1. reaction Mo(N(CH₃)₂)4* → Mo(N(CH₃)₂)3* + N(CH₃)₂* on Mo(110) precovered with 14.3 Al per nm², slab cell with a surface area of 1.75 nm²: harmonic transition-state theory on r2SCAN+rVV10//rev-vdW-DF2 (remark: the same calculation in rev-vdW-DF2 missed its lab check on clean surfaces' barriers; the path may rise further; only an estimate, as no saddle converged; may be too fast, as any rise to the separated fragments isn't counted) log₁₀ of the forward rate constant k_f (s⁻¹) at 200 °C 6.8, log₁₀ of the forward rate constant k_f (s⁻¹) at 300 °C 7.7, log₁₀ of the forward rate constant k_f (s⁻¹) at 400 °C 8.4, log₁₀ of the surface reaction probability per collision from the gas phase at 300 °C -0.9
2. CH₃C(O)CHC(CH₂)O* + O* → CH₂C(O)CHC(CH₂)O* + OH* step on the (100) surface of Rh: harmonic transition-state theory on optB88-vdW//rev-vdW-DF2 (remark: the same calculation in rev-vdW-DF2 missed its lab check on barriers; a lower path, on which other bonds change too, may exist) log10 of the forward rate coefficient in s⁻¹ per surface site at 200 °C, for unit coverages of the reactants 4.7, log10 of the forward rate coefficient in s⁻¹ per surface site at 300 °C, for unit coverages of the reactants 6.1, log10 of the forward rate coefficient in s⁻¹ per surface site at 400 °C, for unit coverages of the reactants 7.1, 300 °C reverse rate constant per site at unit coverages, log10(k/s⁻¹) 2.6
3. the reaction CH3* → CH2* + H* on Si-terminated CoSi2(111) precovered with 5.4 CH3 per nm², 1.12 nm² cell: harmonic transition-state theory on r2SCAN+rVV10//rev-vdW-DF2 (remark: the same calculation in rev-vdW-DF2 missed its lab check on clean surfaces' barriers; the surface itself rearranges; the layer rearranges into a lower form than its reference; counts from the reactant's rearranged layer) log₁₀ of the forward rate constant k_f (s⁻¹) at 200 °C 1.7, log₁₀ of the forward rate constant k_f (s⁻¹) at 300 °C 3.7, log₁₀ of the forward rate constant k_f (s⁻¹) at 400 °C 5.0
4. reaction Ru(CH2CHCH2)2(cod)* → Ru(cyclo[CCH2CH2CHCHCH2CH2CH])(CH2CHCH2)2* + H* on Ru(0001) precovered with 7.5 NH per nm², 1.59 nm² cell, cod: 1,5-cyclooctadiene: harmonic transition-state theory on RPBE//rev-vdW-DF2 (remark: the layer has a lower arrangement that the search missed; may be too fast, as any rise to the separated fragments isn't counted; the reactant is unbound in this method, so this means little) log₁₀ of the forward rate constant k_f (s⁻¹) at 200 °C -9.3, log₁₀ of the forward rate constant k_f (s⁻¹) at 300 °C -5.4, log₁₀ of the forward rate constant k_f (s⁻¹) at 400 °C -2.7
5. Ni(CH₂CHCH₂)* dissociation to Ni(CH₂CHCH)* and H* on NiSi(010) with mixed Ni/Si termination (indexed with b < a < c): harmonic transition-state theory on RPBE//rev-vdW-DF2 log₁₀ of the forward rate constant k_f (s⁻¹) at 200 °C 4.2, log₁₀ of the forward rate constant k_f (s⁻¹) at 300 °C 5.7, log₁₀ of the forward rate constant k_f (s⁻¹) at 400 °C 6.7, 300 °C reverse rate constant per site at unit coverages, log10(k/s⁻¹) 7.0
6. surface reaction Ir(CH₂CHCH₂)₃_ads → Ir(CH₂CHCH₂)₂(CH₂CCH₂)_ads + H_ads on Ir(111) with 1.9 × 10¹⁴ cm⁻² of preadsorbed CH₂CHCH₂, slab cell with a surface area of 1.61 nm²: harmonic transition-state theory on r2SCAN+rVV10//rev-vdW-DF2 (remark: the same calculation in rev-vdW-DF2 missed its lab check on clean surfaces' barriers; may be too fast, as any rise to the separated fragments isn't counted) log₁₀ of the forward rate constant k_f (s⁻¹) at 200 °C 9.8, log₁₀ of the forward rate constant k_f (s⁻¹) at 300 °C 10.3, log₁₀ of the forward rate constant k_f (s⁻¹) at 400 °C 10.6
7. reaction Cu(CH3)* → Cu* + CH3* on Al/Cu-terminated θ-CuAl2(101): harmonic transition-state theory on r2SCAN+rVV10//rev-vdW-DF2 (remark: the same calculation in rev-vdW-DF2 missed its lab check on barriers) log₁₀ of the forward rate constant k_f (s⁻¹) at 200 °C 12.1, log₁₀ of the forward rate constant k_f (s⁻¹) at 300 °C 12.2, log₁₀ of the forward rate constant k_f (s⁻¹) at 400 °C 12.3, 300 °C reverse rate constant per site at unit coverages, log10(k/s⁻¹) 9.8
8. surface reaction SiH₃CH₃* → SiH₂CH₃* + H* on silicon-terminated tetragonal MoSi₂(112) precovered with 2.4 (CH₃)₃CN/nm², slab cell with a surface area of 1.65 nm²: harmonic transition-state theory on RPBE//rev-vdW-DF2 (remark: the reactant is unbound in this method, so this means little) log₁₀ of the forward rate constant k_f (s⁻¹) at 200 °C -7.8, log₁₀ of the forward rate constant k_f (s⁻¹) at 300 °C -4.6, log₁₀ of the forward rate constant k_f (s⁻¹) at 400 °C -2.4
9. splitting of surface-bound SiH₂I₂ into surface-bound SiH₂I and one iodine adatom on the Si termination of C54-TiSi₂(111) precovered with N(CH₃)₂ at an areal density of 3.7 nm⁻², slab cell with a surface area of 1.36 nm²: harmonic transition-state theory on r2SCAN+rVV10//rev-vdW-DF2 (remark: the same calculation in rev-vdW-DF2 missed its lab check on clean surfaces' barriers; it may split as it lands; the layer rearranges into a higher form than its reference, and a lower one may exist) log₁₀ of the forward rate constant k_f (s⁻¹) at 200 °C 4.9, log₁₀ of the forward rate constant k_f (s⁻¹) at 300 °C 6.2, log₁₀ of the forward rate constant k_f (s⁻¹) at 400 °C 7.1
10. H loss from Si₂H₆* to give SiH₃SiH₂* and H* on the Si-terminated (111) facet of NiSi₂ already carrying 15.6 Ni adatoms per nm², slab cell with a surface area of 1.15 nm²: harmonic transition-state theory on RPBE//rev-vdW-DF2 (remark: the surface itself rearranges; an adsorbate has partly split) log₁₀ of the forward rate constant k_f (s⁻¹) at 200 °C 7.7, log₁₀ of the forward rate constant k_f (s⁻¹) at 300 °C 8.8, log₁₀ of the forward rate constant k_f (s⁻¹) at 400 °C 9.5
11. bond scission of adsorbed SiBrCH₃ that gives CH₃* and SiBr* on the Si-terminated (110) surface of Mo₅Si₃: harmonic transition-state theory on r2SCAN+rVV10//rev-vdW-DF2 (remark: the same calculation in rev-vdW-DF2 missed its lab check on barriers) log₁₀ of the forward rate constant k_f (s⁻¹) at 200 °C -4.5, log₁₀ of the forward rate constant k_f (s⁻¹) at 300 °C -1.4, log₁₀ of the forward rate constant k_f (s⁻¹) at 400 °C 0.7, 300 °C reverse rate constant per site at unit coverages, log10(k/s⁻¹) 1.4
12. the reaction Al(C2H5)3* → Al(C2H5)2* + C2H5* on Al/Ni-terminated NiAl(110) precovered with 1.2 acac per nm², 1.64 nm² cell, acac: acetylacetonate: harmonic transition-state theory on r2SCAN+rVV10//rev-vdW-DF2 (remark: the same calculation in rev-vdW-DF2 missed its lab check on clean surfaces' barriers; may be too fast, as any rise to the separated fragments isn't counted) log₁₀ of the forward rate constant k_f (s⁻¹) at 200 °C 9.9, log₁₀ of the forward rate constant k_f (s⁻¹) at 300 °C 10.4, log₁₀ of the forward rate constant k_f (s⁻¹) at 400 °C 10.7, common logarithm of the reaction probability per surface collision from the gas phase at 300 °C, layer blocking not included 0.0
13. reaction I2* → 2 I* on Si-terminated MnP-type RhSi(011) (axes b < a < c) precovered with 8.8 Cl per nm², slab cell with a surface area of 1.58 nm²: harmonic transition-state theory on RPBE//rev-vdW-DF2 (remark: the saddle has no imaginary mode on a rigid slab; the reactant is unbound in this method, so this means little) log₁₀ of the forward rate constant k_f (s⁻¹) at 200 °C 2.6, log₁₀ of the forward rate constant k_f (s⁻¹) at 300 °C 4.3, log₁₀ of the forward rate constant k_f (s⁻¹) at 400 °C 5.4
14. the reaction CH2CCH2* + O* → CH2CCH* + OH* on Pt(111): harmonic transition-state theory on RPBE//rev-vdW-DF2 log10 of the forward rate coefficient in s⁻¹ per surface site at 200 °C, for unit coverages of the reactants 0.6, log10 of the forward rate coefficient in s⁻¹ per surface site at 300 °C, for unit coverages of the reactants 2.7, log10 of the forward rate coefficient in s⁻¹ per surface site at 400 °C, for unit coverages of the reactants 4.3, 300 °C reverse rate constant per site at unit coverages, log10(k/s⁻¹) 2.5
15. Ta(CH₃O)₄(NH₃)* → Ta(CH₃O)₃(NH₃)* + CH₃O* on TaN(101̄1) (ε phase, N-term.): harmonic transition-state theory on rev-vdW-DF2 (remark: this method missed its lab check on barriers; the barrier may be too low, as DFT didn't follow the whole path) log₁₀ of the forward rate constant k_f (s⁻¹) at 200 °C 9.6, log₁₀ of the forward rate constant k_f (s⁻¹) at 300 °C 10.2, log₁₀ of the forward rate constant k_f (s⁻¹) at 400 °C 10.7, 300 °C reverse rate constant per site at unit coverages, log10(k/s⁻¹) 4.9
16. the reaction Al(dmap)Cl* → Al(dmap)* + Cl* on Al-terminated Ni2Al3(10-11), dmap: 1-dimethylamino-2-propoxide: harmonic transition-state theory on optB88-vdW//rev-vdW-DF2 (remark: the same calculation in rev-vdW-DF2 missed its lab check on barriers; an earlier saddle may be higher) log₁₀ of the forward rate constant k_f (s⁻¹) at 200 °C 7.6, log₁₀ of the forward rate constant k_f (s⁻¹) at 300 °C 8.4, log₁₀ of the forward rate constant k_f (s⁻¹) at 400 °C 9.0, 300 °C reverse rate constant per site at unit coverages, log10(k/s⁻¹) 8.7
17. H loss from SiH₃Cl* to give SiH₂Cl* and H* on the Si-terminated (110) facet of Mo₃Si already carrying 8.9 Cl adatoms per nm², slab cell with a surface area of 1.35 nm²: harmonic transition-state theory on optB88-vdW//rev-vdW-DF2 (remark: the same calculation in rev-vdW-DF2 missed its lab check on clean surfaces' barriers; the saddle has no imaginary mode on a rigid slab; the layer rearranges into a higher form than its reference, and a lower one may exist; DFT didn't follow the whole path) log₁₀ of the forward rate constant k_f (s⁻¹) at 200 °C -2.5, log₁₀ of the forward rate constant k_f (s⁻¹) at 300 °C -0.3, log₁₀ of the forward rate constant k_f (s⁻¹) at 400 °C 1.3, 300 °C reverse rate constant per site at unit coverages, log10(k/s⁻¹) 9.6, common logarithm of the reaction probability per surface collision from the gas phase at 300 °C, layer blocking not included -12.8
18. reaction ZrF₄* + AlH₂* → AlH₂F* + ZrF₃* on Al-terminated D023-ZrAl₃(110): harmonic transition-state theory on optB88-vdW//rev-vdW-DF2 (remark: the same calculation in rev-vdW-DF2 missed its lab check on barriers) log10 of the forward rate coefficient in s⁻¹ per surface site at 200 °C, for unit coverages of the reactants 5.2, log10 of the forward rate coefficient in s⁻¹ per surface site at 300 °C, for unit coverages of the reactants 6.6, log10 of the forward rate coefficient in s⁻¹ per surface site at 400 °C, for unit coverages of the reactants 7.6, 300 °C reverse rate constant per site at unit coverages, log10(k/s⁻¹) 10.4
19. the reaction C2* → 2 C* on Ru/Si-terminated CsCl-type RuSi(110) precovered with 12.3 Si per nm², 0.97 nm² cell: harmonic transition-state theory on RPBE//rev-vdW-DF2 (remark: the surface itself rearranges; the saddle has no imaginary mode on a rigid slab) log₁₀ of the forward rate constant k_f (s⁻¹) at 200 °C -4.1, log₁₀ of the forward rate constant k_f (s⁻¹) at 300 °C -1.1, log₁₀ of the forward rate constant k_f (s⁻¹) at 400 °C 1.0
20. reaction Ru(Me-amd)2(CO)2* → Ru(CH3NC(CH3)NCH2)(Me-amd)(CO)2* + H* on Al-terminated RuAl(100) precovered with 2.5 CH3 per nm², 1.61 nm² cell, Me-amd: N,N'-dimethylacetamidinate: harmonic transition-state theory on rev-vdW-DF2 (remark: this method missed its lab check on clean surfaces' barriers; the barrier may be far too high, as the path may not begin at the reactant's lowest pose; may be too fast, as any rise to the separated fragments isn't counted) log₁₀ of the forward rate constant k_f (s⁻¹) at 200 °C -1.4, log₁₀ of the forward rate constant k_f (s⁻¹) at 300 °C 1.3, log₁₀ of the forward rate constant k_f (s⁻¹) at 400 °C 3.1
21. SiH₃CH₃(ads) → SiH₂CH₃(ads) + H(ads) on Si-terminated IrSi(011), axes b < a < c, at an Si precoverage of 7.6 nm⁻², slab cell with a surface area of 1.57 nm²: harmonic transition-state theory on r2SCAN+rVV10//rev-vdW-DF2 (remark: the same calculation in rev-vdW-DF2 missed its lab check on clean surfaces' barriers) log₁₀ of the forward rate constant k_f (s⁻¹) at 200 °C 9.9, log₁₀ of the forward rate constant k_f (s⁻¹) at 300 °C 10.1, log₁₀ of the forward rate constant k_f (s⁻¹) at 400 °C 10.3, 300 °C reverse rate constant per site at unit coverages, log10(k/s⁻¹) 1.0, log₁₀ of the surface reaction probability per collision from the gas phase at 300 °C -1.5
22. elementary step SiH₃Cl* → SiH₃* + Cl* on NbSi₂(101̄2) (Si termination) with N(CH₃)₂ pre-adsorbed at 3.9 per nm², slab cell with a surface area of 1.53 nm²: harmonic transition-state theory on optB88-vdW//rev-vdW-DF2 (remark: the same calculation in rev-vdW-DF2 missed its lab check on clean surfaces' barriers; an adsorbed state may be short-lived; the layer rearranges into a higher form than its reference, and a lower one may exist; only an estimate, as no saddle converged) log₁₀ of the forward rate constant k_f (s⁻¹) at 200 °C 6.1, log₁₀ of the forward rate constant k_f (s⁻¹) at 300 °C 6.9, log₁₀ of the forward rate constant k_f (s⁻¹) at 400 °C 7.4
23. NiCl₂* + Zn* → NiCl* + ZnCl* step on the (111) surface of Ni: harmonic transition-state theory on rev-vdW-DF2 (remark: this method missed its lab check on barriers; close to its periodic image, so may depend on the cell's size) log10 of the forward rate coefficient in s⁻¹ per surface site at 200 °C, for unit coverages of the reactants 7.2, log10 of the forward rate coefficient in s⁻¹ per surface site at 300 °C, for unit coverages of the reactants 8.2, log10 of the forward rate coefficient in s⁻¹ per surface site at 400 °C, for unit coverages of the reactants 8.9, 300 °C reverse rate constant per site at unit coverages, log10(k/s⁻¹) 10.9
24. the reaction CH2CHCH* → CHCHCH* + H* on Al/Cu-terminated η2-CuAl(001) (axes b < c < a): harmonic transition-state theory on RPBE//rev-vdW-DF2 log₁₀ of the forward rate constant k_f (s⁻¹) at 200 °C 1.7, log₁₀ of the forward rate constant k_f (s⁻¹) at 300 °C 3.6, log₁₀ of the forward rate constant k_f (s⁻¹) at 400 °C 5.0, 300 °C reverse rate constant per site at unit coverages, log10(k/s⁻¹) 6.3